When tetragonal ScEuAs (space group I4/mmm) is calculated with r2SCAN, the magnitude of the Sc quadrupole coupling constant is 6.22 MHz, the highest ν<sub>NQR</sub>(Sc) is 1.21 MHz, the electric field gradient (EFG) V<sub>zz</sub> at arsenic nuclei is -0.64 ×10²¹ V/m², the As quadrupolar asymmetry parameter η<sub>Q</sub> is 0.00, the magnitude of the As quadrupole coupling constant is 4.79 MHz and the highest ν<sub>NQR</sub>(As) is 2.40 MHz.
When TaNiIr (space group Cmcm) is calculated with r2SCAN, the magnitude of the Ni quadrupole coupling constant is 7.90 MHz and the highest ν<sub>NQR</sub>(Ni) is 4.19 MHz.
When SrMgRh (space group Pnma) is calculated with r2SCAN, the magnitude of the Mg quadrupole coupling constant is 1.28 MHz, the highest ν<sub>NQR</sub>(Mg) is 0.340 MHz, the electric field gradient (EFG) V<sub>zz</sub> at rhodium nuclei is -3.59 ×10²¹ V/m² and the Rh quadrupolar asymmetry parameter η<sub>Q</sub> is 0.01.
When monoclinic NbHfSe<sub>4</sub> (space group P2/m) is calculated with r2SCAN+rVV10, the magnitude of the Nb quadrupole coupling constant is 44.4 MHz and the highest ν<sub>NQR</sub>(Nb) is 7.34 MHz.